First-principles data

Task: estimate the PET-OMat-S+D3(BJ) (machine-learned potential) result for K4CdAsP (space group R3m, rhombohedral).
Answer: energy of formation -0.37 eV per atom

Task: estimate the GGA-PBEsol result for LiSbO3 (space group R-3, rhombohedral) (remark: without LO-TO splitting).
Answer: top optical phonon 640 cm⁻¹

Q: What does rVV10 give for SnReS3Se (space group P3m1, trigonal)?
A: The volume is 22.1 Å³ per atom.

Q: What does HSE06@PBE give for In2GaAlO6 (space group R3, rhombohedral)?
A: The computed smallest direct gap is 3.915 eV.

Task: estimate the GGA-PBEsol result for HCoS2 (space group Cmcm, orthorhombic).
Answer: density of states within about 0.2 eV of the Fermi level 0.246 states/eV per atom

Q: What does GGA-PBEsol give for Be3ZnSe4 (space group P-43m, cubic)?
A: The hole mass (harmonic mean over directions) is 0.361 m_e, the shear modulus (Hill average) is 44.82 GPa, the Young's modulus (Hill average) is 112.3 GPa, the elastic constant C11 is 117.8 GPa and the elastic constant C12 is 54.65 GPa.

Q: What does r²SCAN give for Fe3CoPt8 (space group P2/m, monoclinic) (remark: not the ground state; doubtful: it includes the strain energy of another functional's geometry)?
A: The energy of formation is -0.27 eV per atom.

Q: What does r²SCAN give for Ag3SBr (space group R3, rhombohedral)?
A: The computed smallest direct gap is 1.322 eV.